crystal	symmetry	system	method	remark	result
monoclinic ordered Sn0.2Ge0.8Te	Cm	uniaxial strain ε = +2% along [100]	DFT-PBEsol	-	distance from tellurium to the furthest atom in its first coordination sphere 3.249 angstrom; mean transverse normal strain -0.398 %
monoclinic Hg3Cd2Se2TeS2	Pm	at a pressure of 1.5 GPa	DFT-r2SCAN	-	distance from tellurium to the furthest atom in its first coordination sphere 2.807 angstrom; volume strain εV -2.817 %
monoclinic Zr2HfSTe5	Cm	(001) biaxial strain, ε = -1%	r²SCAN+D3(BJ)	-	distance from tellurium to the furthest atom in its first coordination sphere 2.927 angstrom; out-of-plane strain ε⊥ for the (001) orientation 0.662 %
orthorhombic CdCu2GeSe2Te2	Fmm2	uniaxial strain ε = -1.6% along [100]	DFT-r2SCAN	-	distance from tellurium to the furthest atom in its first coordination sphere 2.807 angstrom; mean transverse normal strain 0.526 %
monoclinic Cd6S2Se3Te	Pm	uniaxial strain ε = +1.6% along [001]	DFT-r2SCAN	-	distance from tellurium to the furthest atom in its first coordination sphere 2.817 angstrom; mean transverse normal strain -0.490 %
orthorhombic Lu4AsTe3	Cmmm	at a pressure of 1 GPa	DFT-r2SCAN	-	distance from tellurium to the furthest atom in its first coordination sphere 3.201 angstrom; volume strain εV -1.273 %
monoclinic GaIn2TeSe2	Cm	uniaxial strain ε = -2% along [100]	HSE06+D3	-	distance from tellurium to the furthest atom in its first coordination sphere 2.795 angstrom
orthorhombic ordered SrSe0.25Te0.75	Cmmm	uniaxial strain ε = -2.4% along [100]	DFT-HSE06	-	distance from tellurium to the furthest atom in its first coordination sphere 3.378 angstrom; mean transverse normal strain 0.662 %
monoclinic ZrHf4S8Te2	C2/m	at a pressure of 2 GPa	r²SCAN+D3(BJ)	-	distance from tellurium to the furthest atom in its first coordination sphere 2.848 angstrom; volume strain εV -6.988 %
triclinic C8H6N2O2Te4	P-1	-	r²SCAN+D3(BJ)	-	distance from tellurium to the furthest atom in its first coordination sphere 2.087 angstrom
triclinic Pb2AgCu3Te6	P1	uniaxial strain ε = +3% along [001]	DFT-r2SCAN	doubtful	distance from tellurium to the furthest atom in its first coordination sphere 3.019 angstrom
monoclinic VMo3Se4Te4	Pm	uniaxial strain ε = -3% along [010]	r²SCAN+rVV10	-	distance from tellurium to the furthest atom in its first coordination sphere 2.737 angstrom; mean transverse normal strain 0.759 %